Calculated properties

The band of the antisymmetric C-H stretch of CH3 bonded to Si (6 modes per cell) at the reacting site after the step O-H* + SiMe3(NMe2) → O-SiMe3* + HNMe2 on (0001) surface of α-quartz SiO₂ bearing 9.7 geminal silanols per nm² (cell covering 1.4 square nanometres) was studied in r²SCAN+rVV10 (remark: such values missed their lab check in r2SCAN+rVV10; the product may have lower forms), where its harmonic wavenumber (intensity-weighted mean) equals 3096 cm-1, its anharmonic wavenumber (Morse estimate) equals 2969 cm-1 and its harmonic wavenumber with D in place of H equals 2289 cm-1.